First-principles data

Ga₂Cu₃Ni₃ [Pmmm], -3% biaxial strain in the (010) plane
functional: DFT (r2SCAN)
longest distance from Cu to its first shell of neighbours: 2.587 Å
strain normal to the (010) plane: 3.356 %